Crystal & Space group & Case & Functional & Remark & Result \\
\hline
BaPbCl4 & P4/mmm & - & optB88-vdW & - & bulk modulus K 39 GPa \\
Al4Co4Rh2Ru2TiTa3 & Fmm2, orthorhombic & - & r2SCAN & doubtful: it includes the strain energy of another functional's geometry & mixing energy relative to Ti2RuRhCo2Al2 and Ta2RuRhCo2Al2 in the P-4m2 structure 0.351 meV/atom \\
CuCo7 & Imm2, orthorhombic & (100) face, film thickness 4.9 Å & PBEsol & - & surface energy per unit area 2.8 J/m² \\
MgBi2O6 & P42/mnm & Au substituting for Mg, 1 in 4 & HSE06 & doubtful: it includes the strain energy of another functional's geometry & ΔE_sub 7.7 eV \\
ordered ZnSnP1.5Sb0.5 & C2, monoclinic & - & r2SCAN & - & ΔHf -0.2 eV/atom \\
SrNiSi2 & R3m & (11-20) surface, 5.8 Å film & PET-OMat-S (machine-learned potential) & - & surface energy per unit area 0.8 J/m² \\
RuSr2KO5 & Immm, orthorhombic & (010) face, film thickness 9.1 Å & r2SCAN & not the ground state & electronic DOS in a window of about ±0.2 eV centered on the Fermi energy 0.199 states/eV per atom; spin polarization near EF 34.28 %; largest single-site spin moment (m_max) 1.547 μB \\
ZnZrSc4 & P4/mmm, tetragonal & Au_{Zn}, 1 out of 4 & r2SCAN+SOC & - & electronic DOS in a window of about ±0.4 eV centered on the Fermi energy 1.234 states/eV per atom \\